First-principles data

rev-vdW-DF2 run on CHCN adsorbed on the N/Ti termination of TiN(100) (remark: this method missed its lab check) finished: formation energy (gas-phase references: CH4, NH3, H2) = 3.58 eV
DFT (r2SCAN) run on N2 as a molecular interstitial in an amorphous oxide with cation composition In:Zn = 1:5, at a site beside a void where it rests at charge 0 as an N2 molecule, with N bonded to Zn at 2.33 Å, Zn at 2.47 Å, and N bonded to Zn at 2.40 Å, Zn at 2.45 Å, Fermi level at the conduction band minimum, against N2 gas (remark: a learned potential made the glass; not checked against measurements; without dispersion; one site in one model) finished: energy of formation for charge state 0 = 2.06 eV
DFT (r2SCAN) run on nitrogen substituting for oxygen in amorphous InGaZnO4 generated with a cooling rate of 270 K/ps, mean over sites, Fermi level at the conduction band minimum, against ½N2 and ½O2 (remark: a learned potential made the glass; not checked against measurements, and a related check on crystals missed; a single hole may be bound too weakly) finished: energy of formation for charge state 0 = 4.64 eV
hybrid DFT (HSE06) run on fluorine interstitial (F_i) in amorphous In-Ga oxide with In:Ga = 3:1, mean over 3 sites with 1 In + 1 Ga around the defect's anion, Fermi level at the conduction band minimum, against ½F2 (remark: a learned potential made the glass; not checked against measurements) finished: energy of formation for charge state -1 = -2.58 eV
hybrid DFT (HSE06) run on F interstitial in amorphous In-Ga-Zn-O (In:Ga:Zn = 1:4:1), site where it relaxes to a fluoride ion in the -1 charge state, F coordinated to Ga (1.90 Å) and Zn (2.01 Å), Fermi level at the CBM, relative to ½F2 (remark: a learned potential made the glass; not checked against measurements; one site in one model) finished: energy of formation for charge state -1 = -3.28 eV
rev-vdW-DF2 run on atomic H adsorbed on Ru(0001) precovered with 2.5 chd per nm², 1.59 nm² cell, chd: 1,3-cyclohexadiene (remark: this method missed its lab check on clean surfaces) finished: E_form (ref. H2(g)) = -0.50 eV
rev-vdW-DF2 run on CCHCO adsorbed on Ir(111) already carrying 4.8 CH3C adsorbates per square nanometre, periodic surface cell of 1.03 square nanometres (remark: this method missed its lab check on clean surfaces) finished: formation energy (gas-phase references: CH4, H2O, H2) = 3.75 eV, adsorption energy penalty vs. the clean surface (positive = weaker binding) = 0.25 eV
DFT (r2SCAN) run on F_O in amorphous In-Ga-Zn-O (In:Ga:Zn = 3:1:2), O position with first-shell Zn at 1.96, 2.05 Å and In at 2.11, 2.31 Å in the undefected host, EF at the CB minimum, (1/2)F2 and (1/2)O2 as energy references (remark: a learned potential made the glass; not checked against measurements; one site in one model; in a larger cell the conduction band may take its electrons) finished: energy of formation for charge state -1 = 0.59 eV
optB88-vdW//rev-vdW-DF2 run on Sc(CH3C(O)CHC(CH2)O) on the Al/Sc-terminated Al3Sc(111) surface (remark: the same calculation in rev-vdW-DF2 missed its lab check) finished: formation energy referenced to solid Sc and gas-phase CH4, H2O and H2 = 2.13 eV
hybrid DFT (HSE06) run on interstitial H near the interfaces of HfO2 over SiO2 on Si(110), 2.7 Å into the amorphous SiO2 from interface 3, the second interface of SiO2 with HfO2, bonded to 1 O at charge +1, bonded to 1 Hf at charge -1, Fermi level at the VBM of Si, against H2 molecules (remark: one site in one model; not checked against measurements) finished: formation energy for a defect charge of 0 = 2.28 eV
rev-vdW-DF2 run on Co(tmeda)Cl adsorbed on Si-terminated CoSi2(111), tmeda: tetramethylethylenediamine (remark: this method missed its lab check; some starts fell apart, so it may be short-lived) finished: E_form (ref. Co(s), CH4(g), NH3(g), HCl(g), H2(g)) = 3.16 eV
r²SCAN+rVV10//rev-vdW-DF2 run on SiF3 on Si-terminated NbSi2(10-12) (remark: the same calculation in rev-vdW-DF2 missed its lab check) finished: formation energy (gas-phase references: HF, SiH4, H2) = -4.67 eV
hybrid DFT (HSE06) run on F_O in amorphous In-Ga-Zn-O (In:Ga:Zn = 1:3:2), Fermi energy at the conduction band edge, ½F2 and ½O2 reference states, O site formerly bound to Ga (1.84 Å), Zn (1.89 Å), In (2.16 Å) (remark: a learned potential made the glass; not checked against measurements; one site in one model; may include the glass's own relaxation) finished: energy of formation for charge state +1 = -0.59 eV
r²SCAN+rVV10//rev-vdW-DF2 run on BHN(CH3)2* on Mo(321) (remark: the same calculation in rev-vdW-DF2 missed its lab check) finished: energy of formation from BH3(g), NH3(g), CH4(g) and H2(g) = -1.83 eV
HISS run on F interstitial in amorphous In-Ga-Zn-O (In:Ga:Zn = 2:1:1), site occupied as fluoride at defect charge -1, In cations 2.26, 2.44 and 2.47 Å from F, electron chemical potential at the CBM, ½F2 reference state (remark: a learned potential made the glass; not checked against measurements; one site in one model) finished: energy of formation for charge state -1 = -3.49 eV
HSE06 (relaxed in HSE06) run on amorphous In2O3 containing an Cl_i defect, at a site where it rests at charge -1 as a chloride ion, with Cl bonded to In at 2.67 Å, In at 2.72 Å, In at 2.89 Å, In at 2.96 Å, Fermi level at the conduction band minimum, against ½Cl2 (remark: a learned potential made the glass; not checked against measurements; one site in one model) finished: energy of formation for charge state -1 = 0.26 eV